DFT results

Formula, Symmetry, Case, Functional, Result
Sc₃Pt₂Ga₃, -, "slab model of the (10-10) surface, about 12 Å thick (on the ordered crystal's own axes)", r2SCAN, workfunction 3.69 eV
V₃Ga₂C, #213, "silicon on the gallium site (Si_{Ga}), 1 in 8", r²SCAN+rVV10+SOC, energy of substitution 0.02 eV